| formula | case | method | remark | result |
|---|---|---|---|---|
| fluorinated monoclinic HfO2(-111) surface at a F coverage of 18.3 nm⁻² | ligand transfer F* + SiCl3(CH3) → Cl* + SiFCl2(CH3), which hands Cl to a top Hf atom (originally bonded to 5 F and 3 O), 1.31 nm² cell | r2SCAN+rVV10 | the starting site has a lower form; the surface is metastable, as it has a lower form | QTAIM charge of the reacting Hf atom in the transition state 2.81 e; QTAIM charge of the reacting F atom in the transition state -0.83 e; QTAIM charge of the reacting Si atom in the transition state 2.98 e; QTAIM charge of the reacting Cl atom in the transition state -0.67 e |
| Ru (0001), bare | reaction Hf(NMe2)4 → Hf(NMe2)3* + NMe2* (Hf(NMe2)4 = tetrakis(dimethylamido)hafnium) at a full inhibitor layer of C6H6 (bound by C6H6 → C6H6*; 2.5 per nm²), less one molecule per cell,, 1.57 nm² cell | r2SCAN+rVV10 | the inhibitors move aside, over an unknown barrier | Bader net atomic charge of the reacting Hf at the saddle point 2.28 e; Bader net atomic charge of the reacting N at the saddle point -1.14 e |
| Cu (111), bare | reaction Hf(NMe2)4 → Hf(NMe2)3* + NMe2* (Hf(NMe2)4 = tetrakis(dimethylamido)hafnium) at a full inhibitor layer of hexafluoroacetylacetone (enol) (bound by Hhfac → C5HO2F6* + ½ H2; 2.7 per nm²), less one molecule per cell,, 1.48 nm² cell | r2SCAN+rVV10 | the inhibitors move aside, over an unknown barrier | Bader net atomic charge of the reacting Hf at the saddle point 2.26 e; Bader net atomic charge of the reacting N at the saddle point -1.12 e |